Calculated properties

Mg₅AlSn₄ (P4/mmm); DFT-r2SCAN; nearest-neighbour Mg–Al distance: 3.00 Å; nearest-neighbour Mg–Sn distance: 3.16 Å